Computed values

AgH₄MoNSe₄ (space group I4̄); PET-OMAD-S+D3(BJ) (machine-learned potential); lowest zone-center optical phonon frequency (negative if imaginary): -210.6 cm-1
Se₂S (space group C2), +1% biaxial strain in the (010) plane, other dimensions held; HSE06+D3; lowest zone-center optical phonon frequency (negative if imaginary): 81.99 cm-1
In₄PAs₂Sb (space group R3m); GGA-PBEsol; lowest zone-center optical phonon frequency (negative if imaginary): 29.29 cm-1
Cs3RbAu2P2 (space group Pm); r²SCAN; lowest zone-center optical phonon frequency (negative if imaginary): 30.11 cm-1